First-principles data

formula  case  theory  fractional contribution of the wave-like channel to κph at T = 300 K from the BTE using a machine-learning potential (MLP) [%]  τ_4ph⁻¹/τ_tot⁻¹ for heat-carrying phonons at T = 300 K (machine-learned potential, Boltzmann equation) [%]  Λ at κ_cum/κL = 0.5 (MLP-based phonon BTE, 300 K) [nm]  aa component of the lattice thermal conductivity tensor at 300 K (phonon Boltzmann equation, ML interatomic potential) [W m⁻¹ K⁻¹]  κL along b at 300 K (BTE, MLIP) [W m⁻¹ K⁻¹]  lattice thermal conductivity along the c axis at 300 K (BTE, MLIP) [W m⁻¹ K⁻¹]  measured
yttrium gallium garnet (Y₃Ga₅O₁₂)  temperature: 300  Boltzmann equation in PET-MAD, on a structure that the potential relaxed and DFT didn't  11.00  2.0  125.1  9.46  9.46  9.46  thermal conductivity = 9 W/(m K) (garnet, single crystal, 300 K), thermal conductivity = 9 W/(m K) (garnet, 298 K, undoped)